PdS5 in C2/m / PBEsol / volume: 19.0 Å³ per atom
Au₂In₂Sb in P3̄m1, -1% biaxial strain in the (0001) plane / PBEsol / volume: 23.4 Å³ per atom
RbAsS₃ in Immm, on the lattice of CsAsS3 / M06-SX / computed band gap: 2.99 eV
Cu₄AuIn in C2/m / r²SCAN-L / density of states within about 0.2 eV of the Fermi level: 0.299 states/eV per atom
CsBrCl₂ in P6₃/mmc / LDA / mean electron mass: 1.23 electron masses
In₇Bi₂ in P3̄1m / r2SCAN / energy of formation: 0.06 eV per atom
CsSrCO₃F in P6̄m2, -2% biaxial strain in the (11-20) plane / PET-OMat-S (machine-learned potential) / energy relative to the unstrained cell: 3.747 meV/atom / mean in-plane stress, positive in tension: -1.713 GPa
21H-SiC, +2% biaxial strain in the (0001) plane / PBEsol / mean electron mass: 0.45 electron masses [expt.: unstrained SiC (phase not stated): electron mass 0.6 m_e (mean value)]
CaNiF₆ in R3̄ / HSE06 / computed band gap: 4.34 eV
LiMg₂La in Fm3̄m / PBEsol (remark: without LO-TO splitting) / top optical phonon: 255 cm⁻¹
Se in C2/c, at 4 GPa / HSEsol / computed band gap: 0.96 eV [expt.: Se (hexagonal tellurium structure) at ambient pressure: band gap 1.8 eV (298 K)]
CsCrSO₆ in P312, spins up-up-down / M11 / largest spin moment on one atom: 1.184 μB